DFT results

When a Co$_{\mathrm{i}}$ center in alpha-GaN (charge +1, spin 1, about C3v symmetry, nucleus: Co with 6 N at 2.13 to 2.41 Å and 6 Ga at 2.26 to 2.56 Å, part of the defect and with the most spin) is calculated with r²SCAN on HSE06 geometries (remark: transition-metal guests' couplings missed their lab check; the orbital term is left out, and may be large; in a test radical the isotropic part was over 25% off the all-electron value), the A$_{iso}$(⁵⁹Co) is -124 MHz and the ⁵⁹Co dipolar hyperfine term A$_{dip}$ (A$_{∥}$ = A$_{iso}$ + 2A_dip) is -13.4 MHz.

We ran r²SCAN on HSE06 geometries on a Co$_{\mathrm{i}}$ center in baddeleyite-type HfO$_{2}$ (charge +2, spin 1/2, about Ci symmetry, nucleus: Co with 4 O at 1.87 to 1.89 Å and 2 Hf at 2.53 Å, part of the defect and with the most spin) (remark: transition-metal guests' couplings missed their lab check; the orbital term is left out, and may be large; in a test radical the isotropic part was over 25% off the all-electron value) and found that its A$_{iso}$(⁵⁹Co) is 254 MHz and its ⁵⁹Co dipolar hyperfine term A$_{dip}$ (A$_{∥}$ = A$_{iso}$ + 2A_dip) is 146 MHz.

When Ge on Si's site next to interstitial Co in diamond cubic Si (Fd-3m) (charge +1, spin 1, about C2v symmetry, nucleus: Co with 9 Si at 2.42 to 2.75 Å and 1 Ge at 2.77 Å, part of the defect and with the most spin) is calculated with PBEsol on HSE06 geometries (remark: transition-metal guests' couplings missed their lab check; the orbital term is left out, and may be large), the A$_{iso}$(⁵⁹Co) is -89.3 MHz and the ⁵⁹Co dipolar hyperfine term A$_{dip}$ (A$_{∥}$ = A$_{iso}$ + 2A_dip) is 1.39 MHz.